CaTiNbIr2 [I-4m2, tetragonal] by hybrid DFT (HSE06) -> mean density of states in a window of roughly ±0.2 eV centred on EF 0.517 states/eV per atom
W4Si3Ge5 [Imm2], at 10 GPa by hybrid DFT (HSE06) -> atomic volume 14 Å^3/atom
GeTe2 [P3121, trigonal] by DFT (PBEsol) (remark: without LO-TO splitting) -> highest optical phonon frequency at Γ 207 1/cm
MoGe2 [P6222, hexagonal] by PBEsol+DMFT -> largest paramagnetic-state d-shell local moment at long times 0.069 μB, maximum instantaneous local moment of a d shell 1.727 μB, effective mass enhancement 1.075
InGa5Se5S [Cm, monoclinic] by rVV10 -> compression modulus 31 GPa
Al7InO12 [Pm] by SevenNet-0 (machine-learned potential) -> atomic volume 12 Å^3/atom
BaNbNO2 [P4mm, tetragonal] by DFT (r2SCAN) -> total (electronic + ionic) dielectric constant 36
B2PSb [R3m, rhombohedral] by MS-PBEl -> atomic volume 15 Å^3/atom
Hf2PdN [R-3m, rhombohedral] by PBEsol+DMFT -> theoretical energy band gap 0.0 eV
VMn2Zn [P4/mmm, tetragonal] by DFT (r2SCAN) (remark: doubtful) -> atomic volume 14 Å^3/atom
In4B2As3Sb3 [P3m1] by hybrid DFT (HSE06) -> mean density of states in a window of roughly ±0.4 eV centred on EF 0.083 states/eV per atom
Rh3PtAl4 [Pmmm], at 3 GPa by WC -> mean density of states in a window of roughly ±0.2 eV centred on EF 0.271 states/eV per atom
MgCdSeS [Pmm2], -0.75% biaxial strain in the (001) plane by HSE03 -> lowest optical-branch frequency at the BZ center (negative for an imaginary mode) 36.69 1/cm
ordered Ga0.5Al0.5N [R-3m, rhombohedral], +2.4% uniaxial strain along [11-20], other dimensions held by PET-OMat-S (machine-learned potential) -> strain energy per atom 7.452 meV atom⁻¹, σ (uniaxial, tension positive) 10.69 GPa
Sc3GaN [Pm-3m, cubic] by vdW-DF2 (remark: without LO-TO splitting) -> highest optical phonon frequency at Γ 486 1/cm
CuInCl4 [I-4] by vdW-DF-cx (remark: without LO-TO splitting) -> highest optical phonon frequency at Γ 300 1/cm